First-principles data

crystal	system	theory	remark	log10(k<sub>forward</sub> [s⁻¹]), ZPE included, at 125 °C	log10(k<sub>forward</sub> [s⁻¹]), ZPE included, at 400 °C	log10(k<sub>rev</sub>/s⁻¹) with zero-point energy correction at 125 °C	log10(k<sub>rev</sub>/s⁻¹) with zero-point energy correction at 400 °C
Si dangling bond with two Si and one O back bonds near the Si(001)/SiO<sub>2</sub> interface	1.2 Å into the Si from interface 1, total charge -1, reaction: Si-H → bare Si + H in a nearby bond	r²SCAN + transition-state theory with a kT/h prefactor	one path at one site in one model; a carrier stays in the bands, so the reacting atoms have another charge; the same calculation in HSE06 missed its lab check	-22.2	-7.7	6.8	9.5
regular O atom near the a-Al<sub>2</sub>O<sub>3</sub>/a-InGa<sub>3</sub>Zn<sub>2</sub>O<sub>8</sub> interface	6.3 Å into the amorphous InGa3Zn2O8 from interface 1, total charge +1, reaction: O-H → H on another O, sought towards the channel's middle	HISS + transition-state theory with a kT/h prefactor	one path at one site in one model; not checked against measurements	4.1	7.9	5.4	8.7
V_O near the a-HfO<sub>2</sub>/a-InGa<sub>3</sub>Zn<sub>2</sub>O<sub>8</sub> interface	0.2 Å into the amorphous HfO2 from interface 1, total charge +1, reaction: H in the O vacancy → the vacancy + H on a nearby anion	HSE06 + transition-state theory with a kT/h prefactor	one path at one site in one model; not checked against measurements	0.7	5.9	6.8	9.5
near-interface Si dangling-bond defect (two Ge neighbors, one O neighbor) in HfO<sub>2</sub>/SiO<sub>2</sub>/strained Si<sub>0.75</sub>Ge<sub>0.25</sub>(001) (lattice-matched in plane to Si)	0.4 Å into the Si0.75Ge0.25 from interface 4, the lower (001) face of Si0.75Ge0.25 against SiO2, total charge 0, reaction: Si-H → bare Si + H in a nearby bond	HSE06 + transition-state theory with a kT/h prefactor	one path at one site in one model; the bonds that change differ from those named; this method missed its lab check	-22.8	-8.0	-1.4	4.7